formula & system & theory & remark & result \\
\hline
V_O + H near the interface of a-HfO2 on a-InGaZnO4 & 0.8 Å into the amorphous InGaZnO4 from interface 1 & HSE06 & one site in one model; one charge is only metastable; the passivant doesn't stay bonded at the defect; includes a wider rearrangement of the stack; this method missed its lab check & +3/+2 trap level above the valence band edge of amorphous InGaZnO4 5.26 eV \\
N substituting for O near the a-SiO2/a-InGaZnO4 interface & 1.3 Å into the amorphous InGaZnO4 from interface 1, at a site bonded to 1 Ga + 2 In & r²SCAN & one site in one model; the glass itself may hold the carrier; includes a wider rearrangement of the stack; a lower state of another sort isn't counted; not converged with the cell's size; an unsure charge correction; the same calculation in HSE06 missed its lab check & +5/0 trap level above the valence band edge of amorphous InGaZnO4 0.94 eV \\